At the LDA level, Tl2ICl [Amm2] (+1% biaxial strain in the (001) plane, other dimensions held) shows a calculated lowest direct bandgap of 1.465 eV. At the MGGAC level, Zn2Cu [P4/nmm] (-1.2% biaxial strain in the (001) plane) shows a DOS within ~0.2 eV of E_F of 0.207 states/eV per atom. According to mBJ, ZrTi2Pt3Si3 [P3m1] has an electron band mass of 0.51 m_e. At the r2SCAN level, InAlB2P4 [Pmm2] shows a volume per atom of 17 A^3/atom. At the PBEsol level, Ba2SrCaSe4 [P2/m] shows a hole conductivity effective mass (directional harmonic mean) of 0.441 m_e, a Voigt–Reuss–Hill shear modulus of 25.90 GPa, a Young's modulus E in the Hill approximation of 64.91 GPa, a polycrystalline Poisson's ratio ν (Hill average) of 0.253 and a longitudinal wave speed c_L in a polycrystal of 4.049 km s⁻¹. According to GAM, Pb2CdSeSTe [Cm] (remark: doubtful: it relaxed to a cell whose proportions differ from the given one's by over 8%) has a volume per atom of 33 A^3/atom. At the PBEsol level, Rb3SbTe3 [R3m] (on the lattice of Cs3SbTe3) (remark: without LO-TO splitting) shows a highest optical phonon frequency at Γ of 161 cm^-1. At the SCAN level, BiScO3 [R3c] (remark: doubtful: it includes the strain energy of another functional's geometry) shows a ΔE_f of -2.5 eV atom⁻¹. At the r2SCAN level, ilmenite-type ZnTiO3 [R-3] (+1.5% uniaxial strain along [0001]) (remark: without LO-TO splitting) shows a highest optical phonon frequency at Γ of 703 cm^-1. According to HSE06, Hf2ZrTiO8 [Cmm2] has a calculated E_g of 4.3 eV. At the PET-OMat-S (machine-learned potential) level, Ba2V3O9 [P21] (+1.5% uniaxial strain along [001]) shows a lowest zone-centre optic mode frequency (negative when imaginary) of 54.74 cm^-1. At the PET-OMat-S (machine-learned potential) level, Zn2SeTe [P4/mmm] shows an incompressibility of 65 GPa. At the OFR2 level, HfCu4Zn [F-43m] shows a calculated E_g of 0.0 eV. At the LDA level, ScZrTi2Bi2 [I4mm] shows a DOS within ~0.2 eV of E_F of 0.831 states/eV per atom. According to PBEsol, In2Al2NSb3 [P-4m2] has a volume per atom of 26 A^3/atom. According to r²SCAN+SOC, Si4GeSn3 [Pmm2] (+0.8% biaxial strain in the (010) plane) has a DOS within ~0.2 eV of E_F of 0.021 states/eV per atom, a strain energy of 1.548 meV per atom and an average in-plane normal stress (+ tensile, − compressive) of 1.191 GPa. According to MACE-MPA-0 (machine-learned potential), Cu2InGaW4O16 [C2] has a polycrystalline shear wave velocity of 2.257 km s⁻¹ and a Debye temperature from elastic wave velocities of 331.4 K. At the SevenNet-0 (machine-learned potential) level, Mg2NiCu3 [R-3m] shows a Voigt–Reuss–Hill shear modulus of 37.03 GPa, a Young's modulus E in the Hill approximation of 99.35 GPa, an elastic stiffness c11 of 152.4 GPa, an elastic stiffness c12 of 80.47 GPa, an elastic stiffness c13 of 72.71 GPa and an elastic stiffness c33 of 186.8 GPa. At the HSE06 level, La2Sc2Sn2N [I4/mmm] (remark: without LO-TO splitting) shows a highest optical phonon frequency at Γ of 358 cm^-1. At the PET-MAD-S 1.6 (machine-learned potential) level, SrPt3P [P4mm] shows a lowest zone-centre optic mode frequency (negative when imaginary) of 79.38 cm^-1. According to HSE06, LaCo2PbSi [I4mm] has a volume per atom of 19 A^3/atom. According to r2SCAN, NiCu4 [I4/m] (on the lattice of PdCu4) (remark: without LO-TO splitting) has a highest optical phonon frequency at Γ of 202 cm^-1. At the r2SCAN level, CdHg2MgTe4 [I-4] shows a calculated lowest direct bandgap of 0.796 eV. At the TASK level, Ti6HfNb2In3 [Cmmm] (+1.2% biaxial strain in the (001) plane) shows a DOS within ~0.4 eV of E_F of 0.992 states/eV per atom.